Calculated properties

According to optB88-vdW, monoclinic tin monosulfide (SnS) (P21/m, #11) has an electron effective mass of 0.21 m₀. Experimentally, SnS (Pnma) has an electron mass of 0.45 m_e (density-of-states, approximate).
According to r²SCAN, cubic TiNi4Pt intermetallic (F-43m, #216) (10 GPa) has a near-Fermi-level density of states (DOS, window half-width ≈ 0.2 eV) of 0.875 states/eV per atom.
At the GGA-PBEsol level, Fe4Co2SiGe (P-4m2) shows a net spin moment of 1.23 Bohr magnetons per atom.
According to PET-OMat-S (machine-learned potential), orthorhombic O5SbTa (Pmc21, #26) (remark: doubtful) has a lowest optical-branch frequency at the BZ center (negative for an imaginary mode) of 22.69 1/cm.